| Formula | Symmetry | Case | Method | Remark | Result | experiment |
|---|---|---|---|---|---|---|
| YScAlN3 | Imm2 | - | r2SCAN | - | lattice parameter a 3.152 Å; b-axis length 4.659 Å; unit cell dimension c 9.499 Å; crystallographic density Dx 4.830 g cm⁻³; mean nearest-neighbour distance 2.157 Å | - |
| orthorhombic ordered In0.4Ga0.6P0.4As0.6 | Imm2 | at a pressure of 1 GPa | PBEsol | - | lattice parameter a 4.023 Å; b-axis length 4.044 Å; unit cell dimension c 28.72 Å; crystallographic density Dx 5.156 g cm⁻³; mean nearest-neighbour distance 2.437 Å; distance from gallium to the closest atom in its first coordination shell 2.385 Å | - |
| hexagonal TaWCo6 | P-6m2 | -3.6% (11-20) biaxial strain | PBEsol | - | lattice parameter a 4.977 Å; unit cell dimension c 3.918 Å; crystallographic density Dx 13.71 g cm⁻³; mean nearest-neighbour distance 2.408 Å; distance from tantalum to the closest atom in its first coordination shell 2.480 Å; largest Ta–ligand distance in the first coordination shell 2.625 Å | - |
| cubic Co3O4 (cobaltosic oxide) | Fd-3m | -1.5% (111) biaxial strain | PBEsol | not the ground state | lattice parameter a 7.943 Å; crystallographic density Dx 6.387 g cm⁻³; mean nearest-neighbour distance 1.887 Å; distance from cobalt to the closest atom in its first coordination shell 1.885 Å; largest Co–ligand distance in the first coordination shell 1.899 Å; lattice strain Δd/d0 of the (111) planes 1.524 % | unstrained Co3O4 (Fd-3m): density 6.07 g/cm³ (288 to 298 K); unstrained Co3O4 (spinel, Fd-3m): a = 8.084 Å |
| monoclinic In2GeSiO7 | Cm | - | r2SCAN | - | lattice parameter a 6.657 Å; b-axis length 8.730 Å; unit cell dimension c 4.829 Å; crystallographic density Dx 5.362 g cm⁻³; mean nearest-neighbour distance 1.754 Å; conventional-cell β 102.5 degrees | - |
| orthorhombic PtSi | Pnma | - | PBE | - | lattice parameter a 5.662 Å; b-axis length 3.625 Å; unit cell dimension c 5.997 Å; crystallographic density Dx 12.04 g cm⁻³; mean nearest-neighbour distance 2.438 Å; distance from silicon to the closest atom in its first coordination shell 2.438 Å | a = 5.93 Å (oP8, on the paper's own axes), density 12.4 g/cm³ (orthorhombic, 298 K) |
| rhombohedral ordered LiTa0.5Nb0.5O3 | R-3 | - | PBEsol | - | lattice parameter a 5.162 Å; unit cell dimension c 13.72 Å; crystallographic density Dx 6.037 g cm⁻³; mean nearest-neighbour distance 1.982 Å; distance from lithium to the closest atom in its first coordination shell 1.986 Å; largest Li–ligand distance in the first coordination shell 1.986 Å | - |
| V5P4Br4 | Cm | -1% biaxial strain in the (001) plane | PBE | - | lattice parameter a 11.90 Å; b-axis length 6.685 Å; unit cell dimension c 8.409 Å; crystallographic density Dx 4.805 g cm⁻³; mean nearest-neighbour distance 2.392 Å; distance from phosphorus to the closest atom in its first coordination shell 2.265 Å | - |